DFT (PBEsol) gives Ta diffusion along the Σ5 (310)[001] symmetric tilt grain boundary in fcc Cu (remark: the same calculation in r2SCAN missed its lab check) a substitutional Ta energy relative to the most stable Ta site there of 0.00 eV, an energy of the Ta–vacancy pair on the Cu lattice sites above the Ta ground-state configuration there of 0.77 eV and an interstitial or interstitialcy Ta defect energy, with the most stable Ta state there as zero of 0.32 eV.